MACE-MPA-0 (machine-learned potential) run on Hf8Al2C3N3 (P-3m1), O substituting for N (site 2 of 2), 1 in 9 finished: substitution energy = -1.07 eV
r²SCAN+rVV10 run on Cr1 N1 Ta1 (No. 157), C_N (site 2 of 2), 1/9 substitution finished: substitution energy = 1.02 eV
PET-MAD-S 1.6 (machine-learned potential) run on Hf2Ni12Si7 (P-3), As substituting for Si (6-fold site), 1 in 14 finished: substitution energy = 0.38 eV
PBEsol run on cubic BaNbO3, Cd_Nb, 1/8 substitution finished: substitution energy = 3.52 eV
PET-MAD-S 1.6 (machine-learned potential) run on B1 Nb4 Si1 (No. 124), W_Nb, 1/16 substitution (remark: doubtful: the cells may differ in a second way, such as a distortion that only some of them made, so their differences needn't come from the stated change) finished: substitution energy = 0.04 eV
HSE06 run on scheelite-type YVO4 (No. 88), Ag_Y, 1/4 substitution finished: substitution energy = 12.76 eV
HSE06 run on Ba1 Bi3 Ti1 (No. 194), Ca_Ba, 1/6 substitution (remark: doubtful: it includes the strain energy of another functional's geometry) finished: substitution energy = 1.17 eV
MACE-MPA-0 (machine-learned potential) run on rock-salt CaO (No. 225), As_O, 1/16 substitution finished: substitution energy = 7.33 eV
vdW-DF3-opt2 run on Zr3GeO8 (I-42m), Pt substituting for Zr (4-fold site), 1 in 12 (remark: doubtful: it includes the strain energy of another functional's geometry) finished: substitution energy = 10.33 eV
optB88-vdW run on alpha-SrSiO3 (C2/c), Lu substituting for Sr (site 2 of 2), 1 in 6 (remark: doubtful: it includes the strain energy of another functional's geometry) finished: substitution energy = 2.12 eV
AM05 run on N4 Nb1 Ti3 (No. 221), Zr_Ti, 1/12 substitution (remark: doubtful: it includes the strain energy of another functional's geometry) finished: substitution energy = 0.29 eV
r²SCAN run on Mo3 Se1 Te7 V1 (No. 156), Br_Te (site 6 of 7), 1/21 substitution (remark: doubtful: it includes the strain energy of another functional's geometry) finished: substitution energy = -0.69 eV
PET-OMat-S (machine-learned potential) run on As4 Ga3 In3 P2 (No. 156), Cd_In (next to 4 P), 1/9 substitution finished: substitution energy = 0.62 eV
AM05 run on Cu3Au-type PdCu3, Cr_Pd, 1/8 substitution (remark: doubtful: it includes the strain energy of another functional's geometry) finished: substitution energy = 1.55 eV
vdW-DF2 run on Br4 Os1 Y4 (No. 15), Co_Os, 1/4 substitution (remark: doubtful: it includes the strain energy of another functional's geometry) finished: substitution energy = 1.28 eV
PET-MAD-S 1.6 (machine-learned potential) run on B2 Nb3 (No. 127), Sn_Nb (6-fold site), 1/18 substitution finished: substitution energy = 3.47 eV
PBEsol run on Co1 Ge1 Pd1 (No. 189), Mn_Co, 1/9 substitution (remark: not the ground state) finished: substitution energy = -0.52 eV
BEEF-vdW run on Ba7 Bi3 O2 (No. 139), W_Bi (9-fold site), 1/6 substitution (remark: doubtful: it includes the strain energy of another functional's geometry) finished: substitution energy = 6.99 eV
AM05 run on L12 Ni3Fe (Pm-3m), Cd substituting for Ni, 1 in 24 (remark: doubtful: it includes the strain energy of another functional's geometry) finished: substitution energy = 1.38 eV
SevenNet-l3i5 (machine-learned potential) run on Hf1 N8 Zr7 (No. 12), C_N (site 4 of 4), 1/24 substitution finished: substitution energy = 1.40 eV
PBEsol run on KHBr2 (I4/mcm), Se substituting for Br, 1 in 16 finished: substitution energy = 2.51 eV
BLYP run on Mg2 O4 Si1 (No. 36), Ru_Si, 1/6 substitution (remark: doubtful: it includes the strain energy of another functional's geometry) finished: substitution energy = 4.67 eV
MS-B86bl run on Hg2 S1 Te2 Zn1 (No. 119), Sb_S, 1/5 substitution (remark: doubtful: it includes the strain energy of another functional's geometry) finished: substitution energy = 0.59 eV
HSE06 run on BaPd4Bi2 (P42/mnm), Sb substituting for Bi, 1 in 8 finished: substitution energy = -0.60 eV